Compound & Space group & Theory & Theoretical E$_{g}$ [eV] \\
\hline
Sr2Ir & C2/m & DFT-r2SCAN & 0.00 \\